{"compound": "gas-phase reaction AsH2(NHMe) → AsH2 + NHMe", "method": "a collision-limit estimate on r²SCAN-D4//PBE0-D3(BJ)", "remark": "not checked against measurements", "upper bound on log10(k∞/s⁻¹) at 200 °C": -6.4, "upper bound on log10(k∞/s⁻¹) at 300 °C": -2.1, "upper bound on log10(k∞/s⁻¹) at 400 °C": 1.0}
{"compound": "gas-phase reaction Sn(dmap)2 → Sn(dmap) + dmap", "system": "dmap: 1-dimethylamino-2-propoxo", "method": "a collision-limit estimate on PBE0-D3(BJ)", "remark": "not checked against measurements", "upper bound on log10(k∞/s⁻¹) at 200 °C": -18.5, "upper bound on log10(k∞/s⁻¹) at 300 °C": -11.5, "upper bound on log10(k∞/s⁻¹) at 400 °C": -6.5}